First-principles data

crystal  space group  method  remark  result
BaPbSn2O6  I-42m  SevenNet-0 (machine-learned potential)  -  volume 14.4 Å^3/atom
Y2Ge2O7  C2/m  vdW-DF-cx  doubtful: it includes the strain energy of another functional's geometry  ΔE_f -2.69 eV atom⁻¹